Relaxed structures from a DFT study of the reaction O-H* + InMe3 → O-InMe2* + CH4 (first ligand exchange) on hydroxylated monoclinic HfO2(-111), with 2.3 terminal OH, 2.3 bridging OH and 2.3 H2O per nm²

They can include metastable forms and reference structures, such as a clean host or a free molecule. Learned potentials proposed many of the starting structures, and made any amorphous part.

A slab (C3H33Hf36InO84), relaxed in r2SCAN+rVV10 with the first 54 atoms held:
157
Lattice="11.8704 0 0 -4.9449 11.0328 0 0 0 27.5" pbc="T T F"
H 5.781 0.335 6.001
H 0.175 4.016 6.001
H 6.436 7.677 6
H 2.74 1.61 6.149
H 3.403 8.965 6.148
O 3.085 2.509 6.249
H 2.27 3.106 6.204
H 9.008 5.277 6.155
H 8.532 6.772 6.205
O 3.746 9.864 6.249
H 2.931 10.46 6.204
O -2.521 6.178 6.25
O 6.57 0.337 6.549
O 7.226 7.679 6.548
O 0.965 4.016 6.55
H 7.351 2.435 6.778
H 1.745 6.111 6.779
H -3.86 9.795 6.774
O 7.866 3.129 7.224
O 2.26 6.805 7.224
O -3.345 10.486 7.223
O 10.631 0.476 7.784
O 5.025 4.154 7.785
O -0.58 7.831 7.784
O 4.208 0.469 7.934
O -1.397 4.146 7.936
O 4.867 7.824 7.935
Hf 9.511 2.274 8.338
Hf 3.906 5.952 8.338
Hf -1.699 9.63 8.337
Hf 3.778 2.548 8.42
Hf -1.828 6.225 8.42
Hf 4.438 9.903 8.42
O 8.237 0.675 8.486
O 2.632 4.353 8.487
O -2.974 8.031 8.483
Hf 6.253 0.118 8.597
O 1.75 1.951 8.561
Hf 0.649 3.796 8.598
O 8.016 5.628 8.565
Hf 6.913 7.473 8.598
O 2.41 9.307 8.561
Hf 0.501 0.396 8.899
Hf 6.766 4.074 8.9
Hf 1.161 7.751 8.899
O 5.815 2.093 9.198
O 0.21 5.771 9.199
O 6.476 9.449 9.198
O -0.583 2.231 9.48
O 5.682 5.909 9.48
O 0.077 9.586 9.479
O 8.479 3.11 9.806
O 2.873 6.789 9.806
O -2.731 10.466 9.805
O 3.74 2.849 10.464
O -1.866 6.529 10.457
O 4.4 10.203 10.458
O 6.619 0.172 10.847
O 1.017 3.837 10.843
O 7.279 7.518 10.836
O 0.204 0.293 11.022
O 6.472 3.968 11.024
O 0.863 7.649 11.023
Hf 5.451 1.999 11.367
Hf -0.14 5.675 11.359
Hf 6.126 9.346 11.359
O 4.201 0.412 11.595
Hf -0.264 2.293 11.616
O -1.399 4.092 11.59
Hf 6 5.971 11.619
O 4.865 7.769 11.6
Hf 0.392 9.655 11.63
O 9.641 1.685 11.814
Hf 8.516 3.497 11.801
O 4.045 5.358 11.817
Hf 2.903 7.161 11.808
O -1.561 9.039 11.823
Hf -2.7 10.838 11.814
Hf 8.399 0.094 12.032
Hf -2.817 7.455 12.038
Hf 2.794 3.777 12.052
O 1.768 1.804 12.397
O 8.034 5.487 12.392
O 2.427 9.162 12.387
O 7.234 1.943 12.596
O 1.63 5.615 12.568
O -3.978 9.293 12.57
O -1.102 6.592 12.936
O 5.171 10.274 12.939
O 4.516 2.904 12.959
O -0.261 2.644 13.629
O 6.019 6.33 13.63
O 0.416 10.034 13.648
O 8.842 3.555 13.925
O 3.234 7.225 13.936
O -2.37 10.897 13.952
O 2.428 3.687 14.193
O -3.179 7.353 14.189
O 3.095 11.031 14.187
Hf 1.48 1.705 14.514
Hf 7.745 5.388 14.526
Hf 2.143 9.047 14.51
Hf 7.601 1.98 14.732
O 0.229 0.149 14.847
Hf 1.991 5.649 14.803
O 0.889 7.488 14.817
Hf -3.61 9.326 14.804
O 6.508 3.818 14.859
O 0 5.086 14.905
O 6.27 8.777 14.913
O 5.652 1.402 15.014
Hf 4.476 3.24 15.024
Hf -1.137 6.905 14.972
Hf 5.132 10.58 14.977
Hf -1.273 3.51 15.1
Hf 4.994 7.184 15.101
Hf -0.618 10.855 15.151
O 9.582 1.634 15.499
O 4.035 5.313 15.472
O -1.565 8.962 15.45
O 3.223 1.64 15.593
O 9.482 5.298 15.637
O 3.88 8.983 15.633
O 0.377 2.648 16.197
O 6.658 6.342 16.192
O 1.069 9.92 16.192
H 0.889 3.344 16.644
H 7.175 7.03 16.644
O 1.655 5.43 16.841
O -3.927 9.117 16.847
H 1.591 10.502 16.755
O 7.282 1.964 16.944
O 5.031 3.195 17.149
O -0.459 6.928 17.14
O 5.817 10.604 17.147
H 6.409 2.458 17.153
H 0.361 6.336 17.192
H 6.641 10.013 17.184
H 11.094 0.47 17.282
H -0.135 7.829 17.279
H 5.245 4.109 17.382
H 2.404 5.38 17.441
H -3.144 9.196 17.403
H 2.655 0.31 17.624
H 7.945 2.155 17.614
H -0.582 10.753 17.655
C 3.553 0.189 18.231
H 1.808 3.557 18.881
In 4.194 2.147 19.016
H -1.605 10.518 19.041
C 2.66 3.59 19.561
H 3.067 4.605 19.564
H 6.737 1.284 19.732
H 6.681 3.058 19.822
C 6.129 2.138 20.039
H 2.29 3.391 20.569
H 6.009 2.084 21.122

A slab (C3H33Hf36InO84), relaxed in r2SCAN+rVV10 with the first 54 atoms held:
157
Lattice="11.8704 0 0 -4.9449 11.0328 0 0 0 27.5" pbc="T T F"
H 5.781 0.335 6.001
H 0.175 4.016 6.001
H 6.436 7.677 6
H 2.74 1.61 6.149
H 3.403 8.965 6.148
O 3.085 2.509 6.249
H 2.27 3.106 6.204
H 9.008 5.277 6.155
H 8.532 6.772 6.205
O 3.746 9.864 6.249
H 2.931 10.46 6.204
O -2.521 6.178 6.25
O 6.57 0.337 6.549
O 7.226 7.679 6.548
O 0.965 4.016 6.55
H 7.351 2.435 6.778
H 1.745 6.111 6.779
H -3.86 9.795 6.774
O 7.866 3.129 7.224
O 2.26 6.805 7.224
O -3.345 10.486 7.223
O 10.631 0.476 7.784
O 5.025 4.154 7.785
O -0.58 7.831 7.784
O 4.208 0.469 7.934
O -1.397 4.146 7.936
O 4.867 7.824 7.935
Hf 9.511 2.274 8.338
Hf 3.906 5.952 8.338
Hf -1.699 9.63 8.337
Hf 3.778 2.548 8.42
Hf -1.828 6.225 8.42
Hf 4.438 9.903 8.42
O 8.237 0.675 8.486
O 2.632 4.353 8.487
O -2.974 8.031 8.483
Hf 6.253 0.118 8.597
O 1.75 1.951 8.561
Hf 0.649 3.796 8.598
O 8.016 5.628 8.565
Hf 6.913 7.473 8.598
O 2.41 9.307 8.561
Hf 0.501 0.396 8.899
Hf 6.766 4.074 8.9
Hf 1.161 7.751 8.899
O 5.815 2.093 9.198
O 0.21 5.771 9.199
O 6.476 9.449 9.198
O -0.583 2.231 9.48
O 5.682 5.909 9.48
O 0.077 9.586 9.479
O 8.479 3.11 9.806
O 2.873 6.789 9.806
O -2.731 10.466 9.805
O 3.744 2.861 10.464
O -1.858 6.546 10.457
O 4.408 10.219 10.453
O 6.62 0.181 10.843
O 1.021 3.843 10.841
O 7.285 7.519 10.837
O 0.205 0.296 11.023
O 6.471 3.971 11.024
O 0.859 7.65 11.026
Hf 5.452 2.001 11.361
Hf -0.138 5.674 11.357
Hf 6.129 9.349 11.355
O -1.405 4.088 11.542
O 4.197 0.413 11.569
Hf -0.265 2.301 11.614
Hf 5.997 5.978 11.621
O 4.862 7.771 11.569
Hf 0.394 9.661 11.637
O 9.651 1.69 11.845
Hf 8.518 3.505 11.8
O 4.047 5.363 11.833
Hf 2.902 7.172 11.801
Hf -2.697 10.842 11.814
O -1.55 9.032 11.861
Hf 8.398 0.099 12.027
Hf -2.816 7.449 12.041
Hf 2.793 3.783 12.055
O 1.766 1.811 12.389
O 8.027 5.493 12.387
O 2.431 9.176 12.366
O 7.235 1.954 12.594
O 1.633 5.619 12.569
O -3.972 9.295 12.565
O 5.158 10.248 12.933
O 4.507 2.889 12.96
O -1.137 6.501 12.953
O -0.223 2.749 13.624
O 6.035 6.38 13.63
O 0.445 10.105 13.643
O 8.862 3.582 13.921
O 3.266 7.255 13.919
O -2.347 10.926 13.951
O 8.048 0.015 14.178
O 2.425 3.708 14.204
O -3.171 7.37 14.196
Hf 1.492 1.72 14.5
Hf 7.757 5.405 14.516
Hf 2.152 9.058 14.492
O 0.846 7.512 14.581
O 0.22 0.161 14.73
Hf 7.609 1.998 14.726
O 6.513 3.835 14.814
Hf 2.016 5.708 14.782
Hf -3.602 9.35 14.788
Hf 4.484 3.256 15.009
Hf -1.114 6.931 14.977
O 6.288 8.79 14.962
Hf 5.135 10.596 14.96
O 5.672 1.419 15.064
Hf -1.261 3.533 15.111
O 0.079 5.109 15.14
Hf 4.996 7.205 15.112
Hf -0.603 10.876 15.166
O 4.06 5.293 15.423
O -1.562 8.984 15.429
O 9.583 1.667 15.475
O 3.217 1.669 15.602
O -2.377 5.312 15.636
O 3.895 9.014 15.62
O 0.308 2.505 16.202
O 6.65 6.322 16.205
O 1.064 9.838 16.162
O 2.021 6.425 16.732
H 7.171 6.99 16.675
O -3.865 9.294 16.847
H 0.807 2.987 16.875
H 1.577 10.267 16.853
O 7.326 2.087 16.954
H 11.155 0.641 17.116
H 0.585 6.832 17.109
O -0.374 7.183 17.09
H -0.268 8.145 17.146
O 5.87 10.764 17.106
H 6.453 2.587 17.157
O 5.075 3.299 17.151
H 6.693 10.182 17.175
H 5.292 4.229 17.305
H 4.861 0.501 17.412
H 2.623 6.043 17.374
H -3.069 9.298 17.386
H 3.078 0.181 17.566
H 8.022 2.346 17.564
H 2.035 3.974 17.792
C 4.015 0.366 18.094
C 2.073 3.493 18.775
H -0.696 10.574 18.769
In 3.964 2.41 18.931
H 1.224 2.813 18.88
H 1.962 4.282 19.52
H 6.375 2.296 20.262
C 5.473 2.891 20.422
H 5.742 3.947 20.369
H 5.116 2.688 21.433

A slab (C3H33Hf36InO84), relaxed in r2SCAN+rVV10 with the first 54 atoms held:
157
Lattice="11.8704 0 0 -4.9449 11.0328 0 0 0 27.5" pbc="T T F"
H 5.781 0.335 6.001
H 0.175 4.016 6.001
H 6.436 7.677 6
H 2.74 1.61 6.149
H 3.403 8.965 6.148
O 3.085 2.509 6.249
H 2.27 3.106 6.204
H 9.008 5.277 6.155
H 8.532 6.772 6.205
O 3.746 9.864 6.249
H 2.931 10.46 6.204
O -2.521 6.178 6.25
O 6.57 0.337 6.549
O 7.226 7.679 6.548
O 0.965 4.016 6.55
H 7.351 2.435 6.778
H 1.745 6.111 6.779
H -3.86 9.795 6.774
O 7.866 3.129 7.224
O 2.26 6.805 7.224
O -3.345 10.486 7.223
O 10.631 0.476 7.784
O 5.025 4.154 7.785
O -0.58 7.831 7.784
O 4.208 0.469 7.934
O -1.397 4.146 7.936
O 4.867 7.824 7.935
Hf 9.511 2.274 8.338
Hf 3.906 5.952 8.338
Hf -1.699 9.63 8.337
Hf 3.778 2.548 8.42
Hf -1.828 6.225 8.42
Hf 4.438 9.903 8.42
O 8.237 0.675 8.486
O 2.632 4.353 8.487
O -2.974 8.031 8.483
Hf 6.253 0.118 8.597
O 1.75 1.951 8.561
Hf 0.649 3.796 8.598
O 8.016 5.628 8.565
Hf 6.913 7.473 8.598
O 2.41 9.307 8.561
Hf 0.501 0.396 8.899
Hf 6.766 4.074 8.9
Hf 1.161 7.751 8.899
O 5.815 2.093 9.198
O 0.21 5.771 9.199
O 6.476 9.449 9.198
O -0.583 2.231 9.48
O 5.682 5.909 9.48
O 0.077 9.586 9.479
O 8.479 3.11 9.806
O 2.873 6.789 9.806
O -2.731 10.466 9.805
O 3.738 2.844 10.464
O -1.867 6.527 10.456
O 4.398 10.198 10.461
O 6.618 0.17 10.847
O 1.017 3.836 10.844
O 7.277 7.519 10.837
O 0.204 0.292 11.022
O 6.471 3.966 11.023
O 0.863 7.649 11.022
Hf 5.451 1.998 11.366
Hf -0.14 5.675 11.36
Hf 6.124 9.347 11.362
O 4.201 0.412 11.604
Hf -0.264 2.291 11.618
O -1.397 4.092 11.597
Hf 6.001 5.968 11.616
O 4.867 7.769 11.612
Hf 0.392 9.653 11.631
O 9.639 1.684 11.807
Hf 8.518 3.496 11.801
O 4.042 5.357 11.812
Hf 2.903 7.16 11.807
O -1.564 9.04 11.821
Hf -2.701 10.84 11.815
Hf 8.399 0.092 12.035
Hf -2.817 7.455 12.036
Hf 2.794 3.774 12.054
O 1.765 1.802 12.405
O 8.035 5.486 12.388
O 2.425 9.16 12.391
O 7.235 1.941 12.595
O 1.631 5.616 12.568
O -3.979 9.294 12.572
O -1.099 6.601 12.932
O 5.177 10.287 12.944
O 4.521 2.908 12.958
O -0.274 2.618 13.634
O 6.013 6.299 13.628
O 0.409 10.022 13.649
O 8.838 3.556 13.923
O 3.231 7.227 13.937
O -2.389 10.893 13.957
O 2.426 3.683 14.19
O -3.181 7.345 14.184
O 3.092 11.022 14.189
Hf 1.47 1.705 14.532
Hf 7.746 5.38 14.525
Hf 2.141 9.047 14.516
Hf 7.599 1.976 14.726
Hf 1.986 5.646 14.8
O 0.889 7.489 14.833
Hf -3.618 9.316 14.801
O 0.226 0.139 14.927
O 6.512 3.81 14.879
O -0.006 5.089 14.882
O 6.263 8.76 14.866
O 5.648 1.394 15.003
Hf 4.476 3.235 15.025
Hf -1.14 6.9 14.97
Hf 5.141 10.589 14.985
Hf -1.271 3.504 15.108
Hf 4.995 7.175 15.087
Hf -0.626 10.851 15.146
O 9.572 1.631 15.483
O 4.03 5.309 15.473
O -1.574 8.958 15.453
O 3.224 1.638 15.59
O 9.482 5.293 15.639
O 3.874 8.978 15.658
O 0.402 2.694 16.176
O 6.657 6.349 16.188
O 1.059 9.929 16.198
H 0.906 3.402 16.615
H 7.182 7.046 16.622
H 1.569 10.554 16.729
O 1.64 5.402 16.835
O -3.948 9.043 16.844
O 7.277 1.91 16.943
O 5.034 3.169 17.149
O -0.468 6.916 17.143
H 6.411 2.412 17.154
H 0.347 6.32 17.193
H 6.637 9.892 17.178
O 5.74 10.379 17.172
H -0.137 7.816 17.279
H 5.258 4.078 17.391
H 2.387 5.338 17.437
H -3.17 9.15 17.403
H 2.595 0.307 17.623
H 7.953 2.115 17.598
H 5.119 9.79 17.613
H -0.655 10.711 17.655
C 3.493 0.174 18.227
H 1.814 3.573 18.906
In 4.173 2.119 19.006
H -1.677 10.518 19.046
H 3.116 4.613 19.523
C 2.686 3.608 19.559
H 6.7 1.199 19.718
H 6.679 2.971 19.834
C 6.107 2.06 20.035
H 2.343 3.444 20.582
H 5.98 1.993 21.117

A slab (C3H33Hf36InO84), relaxed in r2SCAN+rVV10 with the first 54 atoms held:
157
Lattice="11.8704 0 0 -4.9449 11.0328 0 0 0 27.5" pbc="T T F"
H 5.781 0.335 6.001
H 0.175 4.016 6.002
H 6.436 7.677 6
H 2.74 1.61 6.149
H 3.403 8.965 6.148
O 3.085 2.509 6.249
H 2.27 3.106 6.204
H 9.008 5.277 6.155
O -2.521 6.178 6.25
H 8.532 6.772 6.204
O 3.746 9.864 6.249
H 2.93 10.46 6.204
O 6.57 0.337 6.549
O 7.226 7.679 6.548
O 0.964 4.016 6.55
H 7.351 2.435 6.778
H 1.745 6.111 6.779
H -3.86 9.795 6.774
O 7.866 3.129 7.224
O 2.26 6.805 7.224
O -3.345 10.486 7.223
O 10.631 0.476 7.784
O 5.026 4.154 7.785
O -0.58 7.831 7.784
O 4.208 0.469 7.934
O -1.398 4.146 7.936
O 4.867 7.824 7.936
Hf 9.511 2.274 8.338
Hf 3.906 5.952 8.338
Hf -1.699 9.63 8.337
Hf 3.778 2.548 8.42
Hf -1.828 6.225 8.42
Hf 4.438 9.903 8.42
O 8.237 0.675 8.486
O 2.632 4.353 8.487
O -2.974 8.031 8.483
Hf 6.253 0.118 8.598
O 1.75 1.951 8.561
Hf 0.649 3.796 8.598
O 8.016 5.628 8.565
Hf 6.913 7.473 8.598
O 2.41 9.307 8.561
Hf 0.501 0.396 8.9
Hf 6.766 4.074 8.9
Hf 1.161 7.751 8.899
O 5.815 2.093 9.198
O 0.21 5.771 9.199
O 6.476 9.449 9.198
O -0.583 2.231 9.48
O 5.682 5.909 9.48
O 0.077 9.586 9.479
O 8.479 3.11 9.806
O 2.873 6.789 9.806
O -2.731 10.466 9.805
O 3.74 2.849 10.464
O -1.866 6.53 10.457
O 4.4 10.203 10.458
O 6.619 0.171 10.847
O 1.017 3.836 10.843
O 7.279 7.518 10.837
O 0.204 0.292 11.022
O 6.472 3.968 11.023
O 0.863 7.65 11.023
Hf 5.451 1.999 11.366
Hf -0.14 5.675 11.36
Hf 6.126 9.347 11.36
O 4.201 0.412 11.594
Hf -0.264 2.293 11.616
O -1.399 4.093 11.59
Hf 6 5.972 11.619
O 4.866 7.769 11.6
Hf 0.393 9.654 11.63
O 9.641 1.685 11.814
Hf 8.516 3.498 11.8
O 4.045 5.358 11.817
Hf 2.903 7.161 11.808
O -1.561 9.039 11.823
Hf -2.7 10.839 11.814
Hf 8.399 0.094 12.032
Hf -2.817 7.456 12.039
Hf 2.794 3.777 12.052
O 1.769 1.804 12.397
O 8.034 5.487 12.393
O 2.427 9.162 12.388
O 7.234 1.944 12.595
O 1.63 5.615 12.568
O -3.977 9.293 12.57
O -1.101 6.592 12.936
O 5.172 10.274 12.94
O 4.517 2.905 12.959
O -0.26 2.644 13.629
O 6.019 6.329 13.63
O 0.417 10.033 13.648
O 8.842 3.555 13.925
O 3.234 7.225 13.936
O -2.369 10.897 13.952
O 2.428 3.686 14.193
O -3.179 7.353 14.189
O 3.096 11.031 14.186
Hf 1.481 1.705 14.514
Hf 7.745 5.388 14.526
Hf 2.143 9.047 14.51
Hf 7.602 1.98 14.731
O 0.229 0.149 14.846
Hf 1.991 5.649 14.803
O 0.89 7.488 14.818
Hf -3.61 9.326 14.803
O 6.51 3.817 14.863
O 0.001 5.087 14.904
O 6.271 8.777 14.913
O 5.652 1.402 15.011
Hf 4.477 3.24 15.024
Hf -1.136 6.905 14.973
Hf 5.132 10.58 14.976
Hf -1.272 3.51 15.099
Hf 4.995 7.184 15.101
Hf -0.617 10.855 15.15
O 9.582 1.635 15.499
O 4.035 5.312 15.473
O -1.565 8.962 15.451
O 3.223 1.64 15.594
O 9.482 5.297 15.638
O 3.881 8.983 15.633
O 0.377 2.648 16.197
O 6.659 6.345 16.192
O 1.069 9.921 16.192
H 0.89 3.346 16.642
H 7.176 7.033 16.644
O 1.654 5.428 16.841
O -3.926 9.119 16.848
H 1.593 10.505 16.753
O 7.281 1.947 16.942
O 5.037 3.191 17.15
O -0.458 6.927 17.14
O 5.819 10.605 17.148
H 6.411 2.446 17.152
H 0.361 6.335 17.192
H 6.643 10.015 17.185
H 11.096 0.472 17.281
H -0.133 7.829 17.277
H 5.254 4.104 17.38
H 2.404 5.379 17.441
H -3.143 9.196 17.403
H 2.658 0.311 17.631
H 7.95 2.145 17.603
H -0.576 10.766 17.659
C 3.556 0.194 18.237
H 1.812 3.569 18.907
In 4.198 2.152 19.022
H -1.595 10.521 19.046
H 3.094 4.624 19.533
C 2.68 3.613 19.566
H 6.742 1.282 19.725
H 6.685 3.054 19.843
C 6.134 2.131 20.045
H 2.333 3.442 20.587
H 6.012 2.06 21.127

A slab (C2H29Hf36InO84), relaxed in r2SCAN+rVV10 with the first 54 atoms held:
152
Lattice="11.8704 0 0 -4.9449 11.0328 0 0 0 27.5" pbc="T T F"
H 5.781 0.335 6.001
H 0.175 4.016 6.001
H 6.436 7.677 6
H 2.74 1.61 6.149
H 3.403 8.965 6.148
O 3.085 2.509 6.249
H 2.27 3.106 6.204
H 9.008 5.277 6.155
H 8.532 6.772 6.205
O 3.746 9.864 6.249
H 2.931 10.46 6.204
O -2.521 6.178 6.25
O 6.57 0.337 6.549
O 7.226 7.679 6.548
O 0.965 4.016 6.55
H 7.351 2.435 6.778
H 1.745 6.111 6.779
H -3.86 9.795 6.774
O 7.866 3.129 7.224
O 2.26 6.805 7.224
O -3.345 10.486 7.223
O 10.631 0.476 7.784
O 5.025 4.154 7.785
O -0.58 7.831 7.784
O 4.208 0.469 7.934
O -1.397 4.146 7.936
O 4.867 7.824 7.935
Hf 9.511 2.274 8.338
Hf 3.906 5.952 8.338
Hf -1.699 9.63 8.337
Hf 3.778 2.548 8.42
Hf -1.828 6.225 8.42
Hf 4.438 9.903 8.42
O 8.237 0.675 8.486
O 2.632 4.353 8.487
O -2.974 8.031 8.483
Hf 6.253 0.118 8.597
O 1.75 1.951 8.561
Hf 0.649 3.796 8.598
O 8.016 5.628 8.565
Hf 6.913 7.473 8.598
O 2.41 9.307 8.561
Hf 0.501 0.396 8.899
Hf 6.766 4.074 8.9
Hf 1.161 7.751 8.899
O 5.815 2.093 9.198
O 0.21 5.771 9.199
O 6.476 9.449 9.198
O -0.583 2.231 9.48
O 5.682 5.909 9.48
O 0.077 9.586 9.479
O 8.479 3.11 9.806
O 2.873 6.789 9.806
O -2.731 10.466 9.805
O 3.74 2.849 10.458
O -1.865 6.533 10.465
O 4.399 10.204 10.46
O 6.621 0.16 10.837
O 1.013 3.851 10.841
O 7.282 7.516 10.844
O 0.202 0.291 11.022
O 6.47 3.971 11.022
O 0.868 7.646 11.025
Hf 5.465 1.993 11.357
Hf -0.153 5.679 11.372
Hf 6.124 9.349 11.36
O 4.207 0.414 11.602
Hf -0.267 2.298 11.616
O -1.405 4.091 11.589
Hf 6.002 5.973 11.616
O 4.863 7.77 11.598
Hf 0.398 9.648 11.618
O 9.649 1.682 11.821
Hf 8.509 3.484 11.811
O 4.037 5.364 11.816
Hf 2.905 7.167 11.811
O -1.56 9.039 11.819
Hf -2.701 10.841 11.805
Hf 8.393 0.098 12.042
Hf 2.788 3.779 12.033
Hf -2.806 7.452 12.056
O 1.765 1.812 12.378
O 8.036 5.482 12.399
O 2.432 9.16 12.403
O 7.232 1.935 12.571
O 1.62 5.618 12.602
O -3.974 9.291 12.573
O 4.511 2.922 12.936
O 5.168 10.272 12.942
O -1.087 6.59 12.963
O -0.241 2.683 13.627
O 6.014 6.332 13.627
O 0.421 10 13.63
O 8.841 3.537 13.942
O 3.22 7.226 13.943
O -2.378 10.922 13.926
O 8.039 0.002 14.198
O 2.436 3.678 14.179
O -3.175 7.356 14.208
Hf 1.485 1.703 14.506
Hf 7.747 5.381 14.52
Hf 2.136 9.056 14.539
O 0.23 0.145 14.83
Hf 7.6 1.973 14.802
O 6.499 3.826 14.845
Hf 1.978 5.642 14.788
Hf -3.614 9.335 14.792
O 5.615 1.427 14.909
O 0.908 7.486 14.938
O 6.268 8.773 14.914
Hf 4.474 3.228 14.965
O 0.014 5.097 15.018
Hf -1.148 6.914 15.048
Hf 5.132 10.58 14.976
Hf -1.272 3.489 15.119
Hf 4.992 7.187 15.095
Hf -0.614 10.871 15.086
O -1.576 9.021 15.434
O 9.646 1.621 15.485
O 4.023 5.312 15.482
O 3.226 1.636 15.629
O 9.473 5.287 15.63
O 3.878 8.982 15.642
O 0.412 2.602 16.173
O 6.641 6.327 16.199
O 1.039 10.03 16.199
H 0.958 3.286 16.6
H 7.16 7.026 16.635
H 1.553 10.728 16.639
O -3.923 9.082 16.841
O 7.278 1.764 16.853
O 1.806 5.124 16.886
H 11.127 0.478 17.247
H 5.972 2.683 17.199
O 5.169 3.295 17.15
H 5.542 4.187 17.214
H 2.699 5.086 17.249
O -0.771 7.082 17.164
H 6.647 10.012 17.197
O 5.836 10.612 17.15
H -0.392 7.966 17.256
H 8.069 1.773 17.401
H -3.124 9.04 17.375
H 9.973 4.222 17.812
H -0.65 3.094 18.441
In 0.296 5.694 18.395
C -1.116 4.069 18.564
H 1.894 7.772 19.044
H -1.6 4.105 19.541
C 1.534 6.933 19.643
H 2.395 6.376 20.014
H 0.984 7.324 20.499

A slab (C2H29Hf36InO84), relaxed in r2SCAN+rVV10 with the first 54 atoms held:
152
Lattice="11.8704 0 0 -4.9449 11.0328 0 0 0 27.5" pbc="T T F"
H 5.781 0.335 6.001
H 0.175 4.016 6.001
H 6.436 7.677 6
H 2.74 1.61 6.149
H 3.403 8.965 6.148
O 3.085 2.509 6.249
H 2.27 3.106 6.204
H 9.008 5.277 6.155
H 8.532 6.772 6.205
O 3.746 9.864 6.249
H 2.931 10.46 6.204
O -2.521 6.178 6.25
O 6.57 0.337 6.549
O 7.226 7.679 6.548
O 0.965 4.016 6.55
H 7.351 2.435 6.778
H 1.745 6.111 6.779
H -3.86 9.795 6.774
O 7.866 3.129 7.224
O 2.26 6.805 7.224
O -3.345 10.486 7.223
O 10.631 0.476 7.784
O 5.025 4.154 7.785
O -0.58 7.831 7.784
O 4.208 0.469 7.934
O -1.397 4.146 7.936
O 4.867 7.824 7.935
Hf 9.511 2.274 8.338
Hf 3.906 5.952 8.338
Hf -1.699 9.63 8.337
Hf 3.778 2.548 8.42
Hf -1.828 6.225 8.42
Hf 4.438 9.903 8.42
O 8.237 0.675 8.486
O 2.632 4.353 8.487
O -2.974 8.031 8.483
Hf 6.253 0.118 8.597
O 1.75 1.951 8.561
Hf 0.649 3.796 8.598
O 8.016 5.628 8.565
Hf 6.913 7.473 8.598
O 2.41 9.307 8.561
Hf 0.501 0.396 8.899
Hf 6.766 4.074 8.9
Hf 1.161 7.751 8.899
O 5.815 2.093 9.198
O 0.21 5.771 9.199
O 6.476 9.449 9.198
O -0.583 2.231 9.48
O 5.682 5.909 9.48
O 0.077 9.586 9.479
O 8.479 3.11 9.806
O 2.873 6.789 9.806
O -2.731 10.466 9.805
O 3.738 2.844 10.46
O -1.866 6.527 10.465
O 4.398 10.202 10.459
O 6.619 0.161 10.837
O 1.012 3.85 10.842
O 7.282 7.514 10.846
O 0.202 0.291 11.021
O 6.47 3.971 11.022
O 0.868 7.644 11.024
Hf 5.463 1.993 11.36
Hf -0.153 5.677 11.371
Hf 6.124 9.349 11.36
O 4.208 0.414 11.613
Hf -0.268 2.297 11.616
O -1.405 4.091 11.599
Hf 6.003 5.971 11.618
O 4.866 7.769 11.606
Hf 0.398 9.644 11.615
O 9.646 1.683 11.82
Hf 8.508 3.486 11.813
O 4.035 5.363 11.809
Hf 2.907 7.166 11.811
O -1.562 9.037 11.815
Hf -2.702 10.841 11.803
Hf 8.393 0.098 12.041
Hf 2.787 3.778 12.036
Hf -2.806 7.448 12.058
O 1.763 1.811 12.38
O 8.032 5.479 12.409
O 2.434 9.16 12.399
O 7.231 1.937 12.574
O 1.621 5.614 12.602
O -3.973 9.292 12.572
O 4.518 2.936 12.94
O 5.171 10.28 12.938
O -1.084 6.59 12.963
O -0.248 2.674 13.63
O 6.002 6.307 13.631
O 0.418 9.973 13.626
O 8.822 3.532 13.949
O 3.217 7.227 13.942
O -2.382 10.924 13.924
O 2.432 3.669 14.182
O -3.177 7.353 14.205
O 3.093 11.029 14.194
Hf 1.483 1.702 14.509
Hf 7.736 5.382 14.541
Hf 2.137 9.048 14.537
O 0.229 0.144 14.841
Hf 7.591 1.965 14.803
Hf 1.978 5.639 14.785
Hf -3.619 9.334 14.786
O 5.607 1.412 14.86
O 6.495 3.816 14.932
O 0.909 7.48 14.946
O 6.26 8.776 14.89
Hf 4.485 3.24 14.971
O 0.013 5.091 15.021
Hf -1.148 6.91 15.047
Hf 5.127 10.577 14.973
Hf -1.28 3.486 15.118
Hf 4.995 7.182 15.103
Hf -0.615 10.861 15.068
O -1.582 9.018 15.431
O 9.636 1.621 15.493
O 4.018 5.306 15.465
O 9.475 5.286 15.629
O 3.879 8.979 15.644
O 3.217 1.627 15.653
O 0.407 2.604 16.178
O 6.668 6.38 16.177
O 1.034 10.035 16.195
H 0.947 3.299 16.593
H 7.178 7.091 16.604
H 1.556 10.742 16.617
O 7.251 1.682 16.849
O -3.934 9.058 16.832
O 1.821 5.123 16.887
H 11.126 0.468 17.243
H 5.946 2.544 17.195
O 5.041 3.007 17.184
H 2.722 5.118 17.238
O -0.77 7.088 17.164
H -0.389 7.972 17.245
H 6.635 10 17.197
O 5.829 10.603 17.151
H 8.035 1.715 17.405
H -3.135 8.997 17.364
H 4.419 2.359 17.532
H -1.879 4.244 17.84
In 0.316 5.714 18.395
H -0.627 3.113 18.451
C -1.091 4.089 18.583
H 1.913 7.805 18.996
H -1.564 4.122 19.565
C 1.567 6.973 19.611
H 2.437 6.424 19.973
H 1.03 7.371 20.471
